We ran r2SCAN on the Cl dopant at the O site of amorphous Ga-Zn-O with cation ratio Ga:Zn = 1:1 (mean over sites, Fermi level at the conduction band minimum, against ½Cl2 and ½O2) (remark: a learned potential made the glass; not checked against measurements) and found that its energy required to form the defect in charge state +1 is 1.92 eV.

We ran HSE06 ΔSCF on an O atom (bonded to 2 Si at 1.60 to 1.64 Å with an angle of 123°; 2.7 Å from the defect's centre; 2.3 Å into the amorphous SiO2 from the interface) at interstitial H (charge -1; 4.5 Å into the amorphous SiO2 from the interface) in a stack of amorphous Al2O3 on amorphous SiO2 (remark: atoms' shifts narrowly missed their lab check; one small model of the interface; includes this model's interface dipole) and found that its O 1s chemical shift from the average binding energy in the bulk-like region of the amorphous Al2O3 in the absence of the defect is -0.88 eV.

When H-decorated P_Ge near the (001) Ge–GeO2 interface (3.6 Å into the Ge from interface 1) is calculated with r2SCAN (remark: one site in one model; one charge is only metastable; the passivant doesn't stay bonded at the defect; the same calculation in HSE06 missed its lab check), the ε(0/-1) − E_VBM, Ge is 0.93 eV, the ε(0/-2) − E_VBM, Ge is 0.63 eV and the ε(-1/-2) − E_VBM, Ge is 0.33 eV.

We ran r2SCAN+rVV10 on polar o-HfO2 with 12.5% of the cations replaced by Ce ((001) film at 0% biaxial strain, one quasi-random Hf28Ce4O64 cell, uniform polarization reversal with the polar and spacer layers swapping roles) and found that its volume per cation at the transition state is 34.11 Å^3 and its computed band-gap energy (at the transition state) is 2.56 eV.